Computed values

compound, space group, case, method, surface energy [J m⁻²]
ErZr2Fe9, R-3m, (11-20) surface, DFT-r2SCAN, 2.30
CsEuAsS3, P21/c, (111) surface, r²SCAN+rVV10, 0.39
Ca2Ga3, Cmcm, (010) surface, DFT-r2SCAN, 0.53
Cs3CuS2, "R-3c, No. 167", (10-10) slab, r²SCAN+rVV10, 0.35
Cu2BeSiSe4, "I-42m, No. 121", (101) slab, DFT-r2SCAN, 0.43
NdCo2Ge2, "I4/mmm, No. 139", (103) slab, DFT-r2SCAN, 1.24
defect chalcopyrite MnGa2Se4, -, (100) slab, DFT-r2SCAN, 0.54
SrCaTi2O6, "Pmc21, No. 26", (210) slab, DFT-r2SCAN, 1.23
Sc2SnO5, Cmcm, (023) surface, DFT-r2SCAN, 1.15
ThRu2B2, "Fddd, No. 70", (011) slab, DFT-r2SCAN, 2.23
Mg16Ga8AsP7N32, "Cm, No. 8", (010) slab, DFT-r2SCAN, 2.83
Zr4TaAl3, I4/mcm, (101) surface, DFT-r2SCAN, 1.99